Relaxed structures from a DFT study of Be on In's site next to S on P's site in InP (F-43m)

They can include metastable forms and reference structures, such as a clean host or a free molecule. Learned potentials proposed many of the starting structures, and made any amorphous part.

A periodic cell (BeIn127P127S), relaxed in HSE06:
256
Lattice="-11.8044 11.8044 11.8044 11.8044 -11.8044 11.8044 11.8044 11.8044 -11.8044" pbc="T T T"
In 8.865 11.768 -8.865
P 13.265 7.416 -7.418
P 10.353 10.331 -7.397
P 7.41 13.283 -7.411
In 5.902 5.901 -5.902
In 8.858 8.858 -5.916
In 5.919 11.801 -5.919
P 7.37 4.422 -4.423
P 13.278 4.44 -4.441
P 4.422 7.368 -4.422
P 10.329 7.383 -4.435
P 7.383 10.327 -4.432
P 4.44 13.28 -4.44
In 11.805 2.959 -2.961
In 8.85 5.903 -2.957
In 14.758 5.903 -2.957
In 5.902 8.848 -2.954
In 11.805 8.853 -2.952
In 2.958 11.805 -2.959
In 17.72 2.946 -2.946
In 2.948 5.882 -2.948
In 8.852 11.802 -2.945
In 5.901 14.758 -2.949
In 2.944 17.719 -2.944
P 7.377 1.475 -1.476
P 4.389 4.387 -1.461
P 10.328 4.429 -1.48
P 16.236 4.422 -1.477
P 1.477 7.375 -1.477
P 7.364 7.363 -1.474
P 13.283 7.375 -1.477
P 4.429 10.327 -1.478
P 10.327 10.324 -1.473
P 1.48 13.278 -1.48
P 7.376 13.281 -1.474
P 4.423 16.235 -1.476
P 1.471 19.194 -1.471
P 1.301 1.305 -1.301
In 11.803 0 0
In 17.701 0.001 0.001
In 2.888 2.859 -0.032
In 8.852 2.95 -0.002
In 14.75 2.953 -0.003
In -0.001 5.908 0.001
In 5.88 5.876 -0.003
In 11.803 5.903 -0.001
In 8.845 8.843 -0.001
In 2.951 8.853 -0.001
In 0 11.806 0
In 5.902 11.803 0.002
In 2.951 14.756 0.001
In 0.003 17.711 -0.003
P 1.301 -1.302 1.305
S -1.346 1.346 1.345
P 7.377 -1.476 1.475
P 4.421 1.471 1.471
P 10.33 1.479 1.479
P 16.225 1.474 1.474
P 1.473 4.408 1.451
P 7.376 4.424 1.477
P 13.278 4.428 1.477
P -1.474 7.384 1.474
P 4.422 7.37 1.475
P 10.328 7.376 1.476
P 1.481 10.332 1.478
P 7.375 10.325 1.476
P -1.479 13.279 1.479
P 4.428 13.28 1.477
P 1.476 16.232 1.475
P -1.471 19.188 1.47
In 17.72 -2.946 2.946
In 2.888 -0.032 2.859
In 0.036 2.939 2.939
In 5.896 2.943 2.943
In 17.701 2.946 2.946
In -2.946 5.908 2.946
In 2.946 5.889 2.946
In -2.943 17.712 2.943
In 2.948 17.722 2.944
In 0.032 20.72 2.859
In 11.805 -2.961 2.959
In 8.852 -0.002 2.95
In 14.75 -0.003 2.953
In 11.8 2.959 2.959
In 8.852 5.902 2.955
In 14.754 5.903 2.954
In 5.902 8.847 2.955
In 0.003 8.859 2.953
In 11.804 8.853 2.952
In -2.959 11.808 2.959
In 2.961 11.804 2.96
In 8.854 11.802 2.952
In 0.002 14.756 2.95
In 5.902 14.759 2.953
P 7.37 -4.423 4.422
P 13.278 -4.441 4.44
P 4.388 -1.461 4.386
P 10.328 -1.48 4.429
P 16.236 -1.477 4.422
P 1.473 1.451 4.408
P 7.377 1.477 4.424
P 13.278 1.477 4.428
P -1.479 4.394 4.394
P 4.426 4.424 4.423
P 10.332 4.442 4.442
P 16.235 4.425 4.424
P -4.425 7.374 4.425
P 1.477 7.373 4.422
P 7.383 7.381 4.435
P 13.281 7.381 4.431
P -1.477 10.33 4.428
P 4.441 10.33 4.44
P 10.329 10.328 4.428
P -4.442 13.277 4.442
P 1.48 13.28 4.429
P 7.38 13.281 4.428
P -1.477 16.232 4.424
P 4.423 16.239 4.422
P -4.424 19.182 4.423
In 5.902 -5.902 5.901
In 8.85 -2.957 5.902
In 14.758 -2.957 5.903
In 2.948 -2.948 5.882
In -0.001 0.001 5.908
In 5.88 -0.003 5.875
In 11.803 -0.001 5.903
In -2.946 2.946 5.908
In 2.946 2.946 5.889
In 8.852 2.955 5.902
In 14.754 2.954 5.903
In -5.904 5.904 5.904
In 0.003 5.886 5.885
In 5.903 5.902 5.902
In 11.801 5.929 5.929
In -2.954 8.855 5.903
In 2.957 8.85 5.903
In 8.86 8.856 5.918
In -5.929 11.808 5.929
In 0.001 11.806 5.903
In 5.929 11.801 5.924
In -2.955 14.757 5.902
In 2.957 14.759 5.903
In 0.003 17.728 5.876
P 13.265 -7.418 7.416
P 4.422 -4.422 7.368
P 10.329 -4.434 7.383
P 1.477 -1.477 7.375
P 7.364 -1.474 7.363
P 13.283 -1.477 7.375
P -1.474 1.474 7.384
P 4.421 1.475 7.37
P 10.328 1.476 7.376
P -4.425 4.425 7.374
P 1.477 4.422 7.373
P 7.383 4.435 7.381
P 13.281 4.431 7.381
P -7.379 7.378 7.378
P -1.475 7.364 7.364
P 4.436 7.382 7.382
P 10.345 7.421 7.421
P -4.431 10.328 7.381
P 1.477 10.326 7.375
P 7.418 10.343 7.416
P -7.421 13.264 7.421
P -1.476 13.281 7.376
P 4.435 13.28 7.383
In 5.902 -2.954 8.847
In 8.845 0 8.843
In 5.902 2.955 8.847
In 0 8.846 8.846
In 8.859 -5.916 8.858
In 11.805 -2.952 8.853
In 2.951 -0.001 8.852
In 0.003 2.953 8.859
In 11.804 2.952 8.853
In -2.954 5.903 8.855
In 2.957 5.903 8.85
In 8.86 5.918 8.856
In -5.915 8.861 8.861
In 5.922 8.857 8.857
In 11.79 8.931 8.932
In -8.932 11.819 8.932
In -2.952 11.805 8.854
In 2.952 11.804 8.853
In 8.945 11.772 8.916
In -5.918 14.749 8.856
P 10.354 -7.396 10.331
P 7.383 -4.431 10.327
P 4.429 -1.478 10.327
P 10.327 -1.472 10.324
P 1.481 1.478 10.332
P 7.375 1.476 10.324
P -1.477 4.428 10.33
P 4.441 4.44 10.33
P 10.329 4.428 10.328
P -4.431 7.381 10.328
P 1.477 7.375 10.326
P 7.418 7.416 10.343
P -7.39 10.333 10.333
P -1.474 10.324 10.324
P 4.429 10.327 10.327
P 1.473 13.282 10.324
P 7.397 13.255 10.331
P 10.5 10.503 10.503
In 8.865 -8.865 11.768
In 5.919 -5.919 11.801
In 2.958 -2.958 11.804
In 8.852 -2.945 11.802
In 0 0 11.806
In 5.902 0.002 11.803
In -2.959 2.959 11.808
In 2.961 2.96 11.804
In 8.854 2.952 11.802
In -5.929 5.929 11.808
In 0.001 5.903 11.806
In 5.929 5.924 11.801
In -8.932 8.932 11.819
In -2.952 8.854 11.805
In 2.952 8.853 11.804
In 8.945 8.916 11.772
Be -11.771 11.771 11.771
In -5.907 11.801 11.801
P 7.41 -7.41 13.283
P 4.44 -4.44 13.279
P 1.48 -1.48 13.278
P 7.376 -1.474 13.281
P -1.479 1.479 13.279
P 4.428 1.477 13.28
P -4.442 4.442 13.277
P 1.48 4.429 13.28
P 7.38 4.428 13.281
P -7.421 7.421 13.264
P -1.476 7.376 13.281
P 4.435 7.383 13.28
P 1.473 10.324 13.282
P 7.397 10.331 13.255
In -5.918 8.856 14.749
In 5.901 -2.949 14.758
In 2.951 0.001 14.756
In 0.002 2.95 14.756
In 5.902 2.953 14.759
In -2.955 5.902 14.757
In 2.957 5.903 14.759
P 4.423 -1.476 16.235
P 1.476 1.475 16.232
P -1.477 4.424 16.232
P 4.423 4.422 16.239
In 2.944 -2.944 17.719
In 0.003 -0.003 17.711
In -2.943 2.943 17.712
In 2.948 2.944 17.722
In 0.003 5.876 17.728
P 1.471 -1.471 19.194
P -1.471 1.471 19.188
P -4.423 4.424 19.182
In 0.032 2.859 20.72

A periodic cell (BeIn127P127S), relaxed in DD-r2SCAN (10.3% exact exchange):
256
Lattice="-11.784 11.784 11.784 11.784 -11.784 11.784 11.784 11.784 -11.784" pbc="T T T"
In 8.848 11.75 -8.848
P 13.243 7.402 -7.405
P 10.335 10.314 -7.384
P 7.397 13.261 -7.397
In 5.892 5.891 -5.892
In 8.843 8.844 -5.906
In 5.908 11.781 -5.908
P 7.357 4.414 -4.416
P 13.255 4.432 -4.433
P 4.415 7.356 -4.415
P 10.311 7.37 -4.427
P 7.37 10.309 -4.424
P 4.432 13.257 -4.433
In 11.784 2.954 -2.956
In 8.834 5.892 -2.952
In 14.733 5.892 -2.951
In 2.953 11.784 -2.953
In 17.69 2.94 -2.94
In 2.942 5.873 -2.943
In 5.891 8.832 -2.949
In 11.784 8.837 -2.947
In 8.836 11.781 -2.94
In 5.89 14.732 -2.944
In 2.939 17.688 -2.939
P 7.364 1.472 -1.473
P 4.381 4.379 -1.459
P 10.31 4.421 -1.477
P 16.208 4.414 -1.474
P 1.474 7.362 -1.475
P 7.351 7.35 -1.472
P 13.26 7.362 -1.474
P 4.421 10.309 -1.476
P 10.309 10.305 -1.47
P 1.477 13.255 -1.477
P 7.363 13.258 -1.471
P 4.415 16.207 -1.474
P 1.469 19.161 -1.469
P 1.302 1.304 -1.302
In 11.782 -0.001 0
In 17.67 0.001 0.001
In 2.884 2.855 -0.032
In 8.837 2.945 -0.002
In 14.724 2.947 -0.003
In -0.001 5.898 0.001
In 5.87 5.865 -0.003
In 11.782 5.892 -0.002
In 2.946 8.837 -0.001
In 8.829 8.828 -0.001
In 0 11.785 0
In 5.891 11.782 0.002
In 2.945 14.731 0.001
In 0.003 17.681 -0.003
P 1.302 -1.302 1.305
S -1.349 1.348 1.349
P 1.47 4.399 1.448
P 7.364 -1.474 1.473
P 4.413 1.468 1.468
P 10.312 1.476 1.476
P 16.196 1.471 1.472
P 7.364 4.417 1.474
P 13.255 4.42 1.474
P -1.472 7.371 1.472
P 4.413 7.357 1.473
P 10.31 7.363 1.473
P 1.478 10.314 1.475
P 7.362 10.306 1.474
P -1.476 13.255 1.476
P 4.42 13.257 1.474
P 1.473 16.204 1.473
P -1.468 19.154 1.468
In 17.69 -2.94 2.94
In 2.884 -0.033 2.855
In 8.837 -0.003 2.946
In 14.724 -0.003 2.948
In 0.034 2.935 2.935
In 5.886 2.938 2.938
In 17.669 2.941 2.942
In -2.942 5.898 2.942
In 2.94 5.878 2.94
In 8.836 5.892 2.949
In 14.728 5.893 2.949
In 0.002 8.844 2.947
In 5.891 8.832 2.949
In 11.783 8.838 2.947
In 8.838 11.781 2.947
In 0.002 14.73 2.946
In 5.891 14.733 2.948
In -2.938 17.681 2.938
In 2.943 17.691 2.94
In 0.032 20.684 2.855
In 11.784 -2.956 2.955
In 11.78 2.954 2.954
In -2.955 11.788 2.954
In 2.956 11.783 2.955
P 7.357 -4.416 4.414
P 13.255 -4.433 4.432
P 4.381 -1.459 4.38
P 10.31 -1.478 4.422
P 16.208 -1.475 4.414
P 1.47 1.448 4.4
P 7.364 1.474 4.417
P 13.255 1.474 4.421
P -1.477 4.387 4.387
P 4.418 4.416 4.416
P 10.314 4.434 4.434
P 16.206 4.417 4.417
P -4.418 7.361 4.417
P 1.474 7.36 4.414
P 7.369 7.368 4.427
P 13.257 7.368 4.423
P -1.475 10.312 4.42
P 4.433 10.312 4.432
P 10.311 10.31 4.42
P -4.435 13.253 4.434
P 1.477 13.257 4.422
P 7.367 13.258 4.42
P -1.474 16.204 4.417
P 4.415 16.211 4.414
P -4.416 19.149 4.416
In 5.892 -5.893 5.891
In 8.834 -2.952 5.893
In 14.733 -2.952 5.892
In 2.942 -2.943 5.873
In -0.001 0.001 5.898
In 5.87 -0.003 5.866
In 11.782 -0.002 5.893
In -2.942 2.941 5.899
In 2.94 2.94 5.878
In 8.836 2.949 5.892
In 14.728 2.948 5.893
In -5.894 5.894 5.894
In 0.002 5.875 5.875
In 5.893 5.892 5.892
In 11.781 5.918 5.918
In -2.949 8.84 5.893
In 2.951 8.834 5.892
In 8.844 8.841 5.907
In -5.919 11.787 5.918
In 0.001 11.785 5.893
In 5.918 11.78 5.914
In -2.95 14.731 5.892
In 2.952 14.733 5.893
In 0.003 17.698 5.866
P 13.243 -7.405 7.403
P 4.414 -4.415 7.356
P 10.311 -4.427 7.37
P 1.474 -1.475 7.363
P 7.351 -1.472 7.351
P 13.26 -1.475 7.363
P -1.472 1.471 7.371
P 4.413 1.473 7.357
P 10.31 1.473 7.364
P -4.418 4.417 7.361
P 1.474 4.414 7.36
P 7.369 4.427 7.369
P 13.258 4.423 7.368
P -7.366 7.365 7.366
P -1.473 7.351 7.351
P 4.428 7.369 7.369
P 10.326 7.407 7.407
P -4.424 10.31 7.368
P 1.474 10.308 7.363
P 7.404 10.325 7.403
P -7.408 13.241 7.407
P -1.474 13.258 7.364
P 4.427 13.256 7.37
In 8.843 -5.906 8.844
In 5.891 -2.95 8.833
In 11.784 -2.947 8.838
In 2.946 -0.001 8.838
In 8.829 -0.001 8.828
In 0.002 2.947 8.844
In 5.891 2.949 8.832
In 11.783 2.947 8.838
In -2.949 5.893 8.84
In 2.951 5.892 8.835
In 8.844 5.907 8.841
In -5.904 8.845 8.845
In -0.001 8.83 8.831
In 5.911 8.841 8.841
In -2.947 11.784 8.838
In 2.946 11.783 8.838
In -5.907 14.723 8.841
In 11.769 8.914 8.915
In -8.915 11.799 8.915
In 8.929 11.751 8.9
P 10.335 -7.385 10.314
P 7.37 -4.424 10.31
P 4.421 -1.476 10.31
P 10.308 -1.47 10.306
P 1.478 1.475 10.314
P 7.362 1.473 10.307
P -1.475 4.42 10.313
P 4.433 4.432 10.313
P 10.311 4.42 10.311
P -4.424 7.368 10.31
P 1.474 7.362 10.308
P 7.404 7.402 10.325
P -7.377 10.315 10.315
P -1.472 10.306 10.307
P 4.421 10.309 10.31
P 7.384 13.232 10.314
P 1.47 13.259 10.306
P 10.479 10.482 10.482
In 8.848 -8.849 11.75
Be -11.744 11.743 11.743
In 5.908 -5.909 11.781
In 2.953 -2.954 11.784
In 8.836 -2.94 11.781
In 0 -0.001 11.786
In 5.891 0.001 11.783
In 8.838 2.946 11.782
In -2.955 2.954 11.788
In 2.955 2.954 11.783
In -5.919 5.918 11.787
In 0.001 5.892 11.786
In 5.918 5.914 11.781
In -2.947 8.838 11.785
In 2.946 8.837 11.783
In -8.915 8.914 11.799
In 8.929 8.9 11.752
In -5.897 11.781 11.781
P -7.408 7.407 13.241
P 7.384 10.314 13.233
P 7.397 -7.397 13.261
P 4.432 -4.433 13.257
P 1.477 -1.478 13.255
P 7.363 -1.472 13.258
P -1.476 1.476 13.256
P 4.42 1.474 13.257
P -4.435 4.434 13.254
P 1.477 4.421 13.258
P 7.367 4.42 13.258
P -1.474 7.363 13.258
P 4.427 7.37 13.257
P 1.47 10.305 13.259
In 5.89 -2.944 14.733
In 2.945 0 14.731
In 0.002 2.945 14.731
In 5.891 2.947 14.733
In -2.95 5.892 14.732
In 2.952 5.892 14.734
In -5.907 8.841 14.724
P 4.415 -1.474 16.207
P 1.473 1.472 16.204
P -1.474 4.417 16.204
P 4.415 4.414 16.211
In 2.938 -2.939 17.688
In 0.003 -0.003 17.681
In -2.938 2.938 17.682
In 2.943 2.939 17.691
In 0.003 5.865 17.698
P -4.416 4.415 19.149
P 1.469 -1.469 19.161
P -1.468 1.468 19.155
In 0.032 2.855 20.684

A periodic cell (BeIn127P127S), relaxed in r2SCAN:
256
Lattice="-11.8135 11.8135 11.8135 11.8135 -11.8135 11.8135 11.8135 11.8135 -11.8135" pbc="T T T"
In 8.872 11.778 -8.872
P 13.276 7.421 -7.424
P 10.362 10.339 -7.403
P 7.416 13.294 -7.416
In 5.907 5.905 -5.907
In 8.865 8.866 -5.921
In 5.924 11.81 -5.924
P 7.375 4.425 -4.427
P 13.288 4.443 -4.445
P 4.425 7.374 -4.426
P 10.337 7.388 -4.438
P 7.388 10.335 -4.435
P 4.444 13.29 -4.444
In 11.814 2.962 -2.963
In 2.95 5.887 -2.95
In 8.856 5.907 -2.96
In 14.77 5.907 -2.959
In 5.906 8.854 -2.957
In 11.814 8.859 -2.954
In 2.961 11.814 -2.961
In 5.905 14.769 -2.951
In 17.734 2.947 -2.948
In 8.858 11.81 -2.947
In 2.946 17.732 -2.946
P 7.382 1.476 -1.477
P 4.391 4.389 -1.462
P 10.336 4.432 -1.481
P 16.248 4.425 -1.478
P 1.478 7.381 -1.478
P 7.37 7.369 -1.475
P 13.293 7.381 -1.478
P 4.432 10.335 -1.48
P 10.334 10.331 -1.473
P 1.481 13.288 -1.481
P 7.382 13.291 -1.475
P 4.426 16.248 -1.478
P 1.472 19.209 -1.472
P 1.301 1.305 -1.301
In 11.811 -0.001 0
In 17.714 0.001 0.001
In 2.89 2.861 -0.033
In 8.859 2.953 -0.002
In 14.761 2.955 -0.003
In -0.001 5.913 0.001
In 5.884 5.879 -0.003
In 11.811 5.907 -0.001
In 8.851 8.85 -0.001
In 2.954 8.859 -0.001
In 0 11.815 0
In 5.906 11.812 0.002
In 2.953 14.768 0.001
In 0.003 17.725 -0.003
P 1.301 -1.302 1.305
S -1.346 1.345 1.346
P 7.382 -1.478 1.476
P 4.424 1.471 1.472
P 10.338 1.48 1.48
P 16.237 1.475 1.475
P 1.474 4.41 1.451
P 7.382 4.428 1.478
P 13.288 4.431 1.478
P -1.476 7.39 1.475
P 4.424 7.375 1.476
P 10.335 7.382 1.477
P 1.482 10.34 1.479
P 7.381 10.332 1.477
P -1.48 13.289 1.48
P 4.431 13.29 1.478
P 1.477 16.244 1.476
P -1.472 19.202 1.472
In 17.734 -2.948 2.948
In 2.89 -0.033 2.861
In 0.035 2.941 2.942
In 5.901 2.945 2.945
In 17.714 2.948 2.949
In -2.949 5.913 2.949
In 2.947 5.892 2.948
In -2.946 17.726 2.945
In 2.95 17.735 2.947
In 0.033 20.736 2.861
In 11.814 -2.964 2.962
In 8.859 -0.003 2.953
In 14.761 -0.003 2.955
In 11.809 2.962 2.962
In 8.858 5.907 2.957
In 14.765 5.908 2.956
In 0.002 8.866 2.955
In 5.906 8.854 2.957
In 11.813 8.86 2.954
In -2.962 11.817 2.962
In 2.963 11.813 2.962
In 8.86 11.811 2.954
In 0.002 14.767 2.953
In 5.906 14.77 2.955
P 7.375 -4.427 4.425
P 13.288 -4.445 4.444
P 4.391 -1.463 4.39
P 10.336 -1.481 4.433
P 16.248 -1.478 4.425
P 1.474 1.451 4.411
P 7.382 1.477 4.428
P 13.288 1.478 4.432
P -1.481 4.397 4.397
P 4.43 4.427 4.427
P 10.34 4.446 4.446
P 16.247 4.428 4.428
P -4.429 7.379 4.428
P 1.478 7.378 4.425
P 7.388 7.387 4.438
P 13.291 7.387 4.435
P -1.478 10.338 4.432
P 4.444 10.338 4.444
P 10.337 10.336 4.431
P -4.446 13.286 4.446
P 1.481 13.29 4.433
P 7.385 13.291 4.431
P -1.478 16.244 4.428
P 4.426 16.251 4.425
P -4.427 19.197 4.427
In 5.907 -5.907 5.906
In 2.95 -2.95 5.887
In 8.856 -2.96 5.907
In 14.77 -2.959 5.907
In -0.001 0.001 5.913
In 5.884 -0.004 5.88
In 11.811 -0.002 5.907
In -2.949 2.948 5.913
In 2.947 2.947 5.893
In 8.858 2.957 5.907
In 14.765 2.956 5.908
In -5.909 5.908 5.909
In 0.003 5.889 5.89
In 5.907 5.906 5.907
In 11.81 5.934 5.934
In -2.956 8.862 5.908
In 2.959 8.857 5.907
In 8.867 8.863 5.922
In -5.934 11.816 5.934
In 0.001 11.815 5.907
In 5.933 11.81 5.929
In -2.957 14.768 5.907
In 2.959 14.77 5.907
In 0.003 17.742 5.88
P 13.276 -7.424 7.422
P 4.425 -4.426 7.374
P 10.337 -4.438 7.389
P 1.478 -1.479 7.381
P 7.37 -1.475 7.369
P 13.293 -1.478 7.381
P -1.476 1.475 7.39
P 4.424 1.476 7.375
P 10.335 1.477 7.382
P -4.429 4.428 7.38
P 1.478 4.425 7.378
P 7.388 4.438 7.387
P 13.291 4.434 7.387
P -7.385 7.384 7.384
P -1.477 7.369 7.369
P 4.439 7.387 7.388
P 10.353 7.427 7.427
P -4.435 10.336 7.387
P 1.478 10.334 7.381
P 7.424 10.351 7.422
P -7.427 13.274 7.427
P -1.477 13.291 7.382
P 4.438 13.29 7.389
In 8.865 -5.921 8.866
In 5.906 -2.957 8.855
In 11.814 -2.954 8.86
In 2.954 -0.001 8.86
In 8.851 -0.001 8.85
In 0.002 2.955 8.866
In 5.906 2.957 8.854
In 11.813 2.954 8.86
In -2.956 5.908 8.862
In 2.959 5.907 8.857
In 8.867 5.922 8.863
In -5.92 8.867 8.868
In -0.001 8.852 8.852
In 5.926 8.863 8.863
In 11.798 8.939 8.939
In -8.939 11.829 8.939
In -2.955 11.814 8.86
In 2.954 11.812 8.86
In 8.952 11.78 8.923
In -5.922 14.76 8.863
P 10.362 -7.403 10.339
P 7.388 -4.435 10.335
P 4.432 -1.48 10.336
P 10.334 -1.474 10.331
P 1.482 1.479 10.34
P 7.381 1.477 10.332
P -1.478 4.431 10.338
P 4.444 4.443 10.338
P 10.337 4.431 10.336
P -4.435 7.387 10.336
P 1.478 7.381 10.334
P -7.396 10.341 10.341
P -1.475 10.332 10.332
P 4.432 10.335 10.335
P 1.473 13.292 10.331
P 7.402 13.265 10.339
P 7.424 7.421 10.351
P 10.508 10.512 10.512
In 8.871 -8.872 11.778
In 5.924 -5.924 11.811
In 2.961 -2.961 11.814
In 8.858 -2.948 11.811
In 0 -0.001 11.815
In 5.906 0.001 11.812
In -2.962 2.962 11.818
In 2.963 2.962 11.813
In 8.86 2.954 11.811
In -5.934 5.934 11.817
In 0.001 5.907 11.815
In 5.933 5.929 11.81
In -8.939 8.939 11.829
In -2.955 8.86 11.814
In 2.954 8.859 11.813
In 8.952 8.923 11.781
Be -11.78 11.779 11.78
In -5.912 11.81 11.811
P 7.416 -7.417 13.294
P 4.444 -4.444 13.29
P 1.481 -1.482 13.289
P 7.382 -1.475 13.292
P -1.48 1.48 13.289
P 4.431 1.478 13.291
P -4.446 4.446 13.287
P 1.481 4.432 13.291
P 7.385 4.431 13.291
P -7.427 7.427 13.274
P -1.477 7.382 13.291
P 4.438 7.388 13.29
P 1.473 10.331 13.293
P 7.402 10.339 13.265
In 5.905 -2.952 14.77
In 2.953 0 14.768
In 0.002 2.953 14.768
In 5.906 2.955 14.77
In -2.957 5.907 14.768
In 2.959 5.907 14.771
In -5.922 8.863 14.76
P 4.426 -1.478 16.248
P 1.477 1.476 16.244
P -1.478 4.428 16.245
P 4.426 4.425 16.252
In 2.946 -2.946 17.733
In 0.003 -0.003 17.725
In -2.946 2.945 17.726
In 2.95 2.946 17.735
In 0.003 5.88 17.743
P 1.472 -1.473 19.21
P -1.472 1.471 19.203
P -4.427 4.427 19.197
In 0.033 2.861 20.736
